Calculated properties

| compound | space group | theory | result |
|---|---|---|---|
| PdInBi3 | C2/m | r2SCAN+rVV10 | plasma frequency 4.23 eV; rms Fermi velocity 7.22 ×10⁵ m/s; resistivity times mean free path 21.3 ×10⁻¹⁶ Ω m²; lowest plasma frequency 3.49 eV; highest plasma frequency 5.23 eV; resistivity times mean free path along best axis 15.1 ×10⁻¹⁶ Ω m² |
| HfIr2Zn | Fm-3m | DFT (r2SCAN) | plasma frequency 2.45 eV; rms Fermi velocity 7.01 ×10⁵ m/s; resistivity times mean free path 61.1 ×10⁻¹⁶ Ω m² |
| Y8MgS4 | I4/m | r2SCAN+rVV10 | plasma frequency 2.00 eV; rms Fermi velocity 2.54 ×10⁵ m/s; resistivity times mean free path 33.1 ×10⁻¹⁶ Ω m²; lowest plasma frequency 1.95 eV; highest plasma frequency 2.10 eV; resistivity times mean free path along best axis 32.5 ×10⁻¹⁶ Ω m² |
| Hf3SnCN | P-3m1 | DFT (r2SCAN) | plasma frequency 3.61 eV; rms Fermi velocity 6.31 ×10⁵ m/s; resistivity times mean free path 25.1 ×10⁻¹⁶ Ω m²; lowest plasma frequency 2.10 eV; highest plasma frequency 4.16 eV; resistivity times mean free path along best axis 19.1 ×10⁻¹⁶ Ω m² |
| Y2RhPd | Fm-3m | DFT (r2SCAN) | plasma frequency 5.75 eV; rms Fermi velocity 7.12 ×10⁵ m/s; resistivity times mean free path 10.9 ×10⁻¹⁶ Ω m² |
| Mg2HfNi9 | R-3m | DFT (r2SCAN) | plasma frequency 3.34 eV; rms Fermi velocity 2.71 ×10⁵ m/s; resistivity times mean free path 13.6 ×10⁻¹⁶ Ω m²; lowest plasma frequency 2.89 eV; highest plasma frequency 3.54 eV; resistivity times mean free path along best axis 12.7 ×10⁻¹⁶ Ω m² |
| Zr2Al3 | P4/m | DFT (r2SCAN) | plasma frequency 3.39 eV; rms Fermi velocity 4.04 ×10⁵ m/s; resistivity times mean free path 18.2 ×10⁻¹⁶ Ω m²; lowest plasma frequency 3.13 eV; highest plasma frequency 3.52 eV; resistivity times mean free path along best axis 17.8 ×10⁻¹⁶ Ω m² |
| MgNiIn | Pnma | DFT (r2SCAN) | plasma frequency 4.43 eV; rms Fermi velocity 6.05 ×10⁵ m/s; resistivity times mean free path 15.7 ×10⁻¹⁶ Ω m²; lowest plasma frequency 3.73 eV; highest plasma frequency 5.33 eV; resistivity times mean free path along best axis 10.5 ×10⁻¹⁶ Ω m² |
| CaNi2RuGa4 | R-3m | DFT (r2SCAN) | plasma frequency 3.90 eV; rms Fermi velocity 4.41 ×10⁵ m/s; resistivity times mean free path 17.4 ×10⁻¹⁶ Ω m²; lowest plasma frequency 1.82 eV; highest plasma frequency 4.60 eV; resistivity times mean free path along best axis 12.9 ×10⁻¹⁶ Ω m² |
| ScPdAgGa | F-43m | DFT (r2SCAN) | plasma frequency 4.99 eV; rms Fermi velocity 5.73 ×10⁵ m/s; resistivity times mean free path 11.9 ×10⁻¹⁶ Ω m² |
| Y2Mo4Si3C3 | C2/c | DFT (r2SCAN) | plasma frequency 2.52 eV; rms Fermi velocity 3.12 ×10⁵ m/s; resistivity times mean free path 26.1 ×10⁻¹⁶ Ω m²; lowest plasma frequency 2.04 eV; highest plasma frequency 3.14 eV; resistivity times mean free path along best axis 17.6 ×10⁻¹⁶ Ω m² |
| NbV4N2 | C2/m | DFT (r2SCAN) | plasma frequency 4.14 eV; rms Fermi velocity 3.34 ×10⁵ m/s; resistivity times mean free path 10.4 ×10⁻¹⁶ Ω m²; lowest plasma frequency 3.42 eV; highest plasma frequency 4.67 eV; resistivity times mean free path along best axis 8.70 ×10⁻¹⁶ Ω m² |
| Nb2NiRh | P4/mmm | DFT (r2SCAN) | plasma frequency 6.40 eV; rms Fermi velocity 5.03 ×10⁵ m/s; resistivity times mean free path 6.83 ×10⁻¹⁶ Ω m²; lowest plasma frequency 6.24 eV; highest plasma frequency 6.72 eV; resistivity times mean free path along best axis 6.33 ×10⁻¹⁶ Ω m² |
| PtAu2Zn3 | C2/c | DFT (r2SCAN) | plasma frequency 6.68 eV; rms Fermi velocity 9.51 ×10⁵ m/s; resistivity times mean free path 11.1 ×10⁻¹⁶ Ω m²; lowest plasma frequency 6.03 eV; highest plasma frequency 7.11 eV; resistivity times mean free path along best axis 10.1 ×10⁻¹⁶ Ω m² |
| CaYAg6 | Pm-3 | DFT (r2SCAN) | plasma frequency 4.02 eV; rms Fermi velocity 4.60 ×10⁵ m/s; resistivity times mean free path 16.0 ×10⁻¹⁶ Ω m² |
| ScPd14Cu | P4/mmm | DFT (r2SCAN) | plasma frequency 4.75 eV; rms Fermi velocity 3.37 ×10⁵ m/s; resistivity times mean free path 8.96 ×10⁻¹⁶ Ω m²; lowest plasma frequency 4.23 eV; highest plasma frequency 4.99 eV; resistivity times mean free path along best axis 8.39 ×10⁻¹⁶ Ω m² |
| Sc2MgCu2Au2Al | P-4m2 | DFT (r2SCAN) | plasma frequency 4.94 eV; rms Fermi velocity 5.64 ×10⁵ m/s; resistivity times mean free path 12.1 ×10⁻¹⁶ Ω m²; lowest plasma frequency 4.94 eV; highest plasma frequency 4.95 eV; resistivity times mean free path along best axis 12.1 ×10⁻¹⁶ Ω m² |
| CaMgAgIn | F-43m | DFT (r2SCAN) | plasma frequency 5.73 eV; rms Fermi velocity 7.60 ×10⁵ m/s; resistivity times mean free path 12.5 ×10⁻¹⁶ Ω m² |
| Ho3Ag3Ga8 | Immm | DFT (r2SCAN) | plasma frequency 3.03 eV; rms Fermi velocity 5.93 ×10⁵ m/s; resistivity times mean free path 34.0 ×10⁻¹⁶ Ω m²; lowest plasma frequency 2.35 eV; highest plasma frequency 3.42 eV; resistivity times mean free path along best axis 28.6 ×10⁻¹⁶ Ω m² |
| Zr4TcZn3 | P4/mmm | DFT (r2SCAN) | plasma frequency 2.93 eV; rms Fermi velocity 3.66 ×10⁵ m/s; resistivity times mean free path 21.9 ×10⁻¹⁶ Ω m²; lowest plasma frequency 1.92 eV; highest plasma frequency 3.33 eV; resistivity times mean free path along best axis 17.6 ×10⁻¹⁶ Ω m² |
| ScAuIn | P-62c | DFT (r2SCAN) | plasma frequency 1.65 eV; rms Fermi velocity 2.67 ×10⁵ m/s; resistivity times mean free path 55.8 ×10⁻¹⁶ Ω m²; lowest plasma frequency 1.08 eV; highest plasma frequency 2.42 eV; resistivity times mean free path along best axis 30.8 ×10⁻¹⁶ Ω m² |
| Ta2Nb2In | C2/m | DFT (r2SCAN) | plasma frequency 3.39 eV; rms Fermi velocity 3.06 ×10⁵ m/s; resistivity times mean free path 14.0 ×10⁻¹⁶ Ω m²; lowest plasma frequency 3.27 eV; highest plasma frequency 3.56 eV; resistivity times mean free path along best axis 12.8 ×10⁻¹⁶ Ω m² |
| Ca2AgAuBi2 | Pm | r2SCAN+rVV10 | plasma frequency 0.74 eV; rms Fermi velocity 3.74 ×10⁵ m/s; resistivity times mean free path 360 ×10⁻¹⁶ Ω m²; lowest plasma frequency 0.68 eV; highest plasma frequency 0.77 eV; resistivity times mean free path along best axis 335 ×10⁻¹⁶ Ω m² |
| Mg2Pd3Sn | Cmmm | DFT (r2SCAN) | plasma frequency 6.45 eV; rms Fermi velocity 8.75 ×10⁵ m/s; resistivity times mean free path 10.8 ×10⁻¹⁶ Ω m²; lowest plasma frequency 6.23 eV; highest plasma frequency 6.88 eV; resistivity times mean free path along best axis 9.80 ×10⁻¹⁶ Ω m² |
| ZrAuIn2 | P4/mmm | DFT (r2SCAN) | plasma frequency 4.65 eV; rms Fermi velocity 6.51 ×10⁵ m/s; resistivity times mean free path 16.3 ×10⁻¹⁶ Ω m²; lowest plasma frequency 4.49 eV; highest plasma frequency 4.95 eV; resistivity times mean free path along best axis 13.4 ×10⁻¹⁶ Ω m² |
| YAl2Ge | P4/mmm | DFT (r2SCAN) | plasma frequency 6.59 eV; rms Fermi velocity 9.67 ×10⁵ m/s; resistivity times mean free path 12.0 ×10⁻¹⁶ Ω m²; lowest plasma frequency 6.41 eV; highest plasma frequency 6.95 eV; resistivity times mean free path along best axis 10.6 ×10⁻¹⁶ Ω m² |
| Ta4NiRh | I422 | DFT (r2SCAN) | plasma frequency 3.01 eV; rms Fermi velocity 2.69 ×10⁵ m/s; resistivity times mean free path 16.2 ×10⁻¹⁶ Ω m²; lowest plasma frequency 2.87 eV; highest plasma frequency 3.26 eV; resistivity times mean free path along best axis 15.1 ×10⁻¹⁶ Ω m² |
| gadolinium (Gd) | R-3m | DFT (r2SCAN) | plasma frequency 2.44 eV; rms Fermi velocity 3.22 ×10⁵ m/s; resistivity times mean free path 28.0 ×10⁻¹⁶ Ω m²; lowest plasma frequency 1.47 eV; highest plasma frequency 2.80 eV; resistivity times mean free path along best axis 21.4 ×10⁻¹⁶ Ω m² |
| YPt2CuGa | I-4m2 | DFT (r2SCAN) | plasma frequency 5.06 eV; rms Fermi velocity 6.61 ×10⁵ m/s; resistivity times mean free path 13.2 ×10⁻¹⁶ Ω m²; lowest plasma frequency 4.88 eV; highest plasma frequency 5.15 eV; resistivity times mean free path along best axis 12.6 ×10⁻¹⁶ Ω m² |
| TiCoRuZn | F-43m | DFT (r2SCAN) | plasma frequency 3.28 eV; rms Fermi velocity 2.42 ×10⁵ m/s; resistivity times mean free path 12.7 ×10⁻¹⁶ Ω m² |
| Mg8Ga3Sn3 | P-1 | DFT (r2SCAN) | plasma frequency 5.27 eV; rms Fermi velocity 7.80 ×10⁵ m/s; resistivity times mean free path 14.9 ×10⁻¹⁶ Ω m²; lowest plasma frequency 5.00 eV; highest plasma frequency 5.64 eV; resistivity times mean free path along best axis 13.5 ×10⁻¹⁶ Ω m² |
| TaRuSi | Ima2 | DFT (r2SCAN) | plasma frequency 2.02 eV; rms Fermi velocity 1.99 ×10⁵ m/s; resistivity times mean free path 25.9 ×10⁻¹⁶ Ω m²; lowest plasma frequency 1.27 eV; highest plasma frequency 2.91 eV; resistivity times mean free path along best axis 12.8 ×10⁻¹⁶ Ω m² |